Computed values

Calculations on BaGa2Te2Se2 (space group Cccm) with r²SCAN+rVV10 yield a B_0 of 29 GPa.